Q: What does r²SCAN give for the recoil ejection of MoCl from the surface of monolayer MoS2 with an areal density of 8.6 nm⁻² of Cl substituted on the S sublattice (kick along the outward surface normal applied to MoCl as a unit, bridging ligands included, 3 Mo-S, 2 Mo-Cl and 2 Cl-Mo surface bonds, Mo 1.97 Å beneath the topmost atom, 1.40 nm² supercell, T = 0 K)?
A: The mean length of its Mo–S bonds with the surface prior to the kick is 2.41 angstrom, the mean length of its Mo–Cl bonds with the surface prior to the kick is 2.52 angstrom, the mean length of its Cl–Mo bonds with the surface prior to the kick is 2.47 angstrom, the Mo-Cl interatomic distance within the group, before the kick is 2.47 angstrom, the summed Bader atomic charges of the moiety before the momentum kick is 0.64 e and the q_Bader of the kicked Mo (before the kick) is 1.12 e.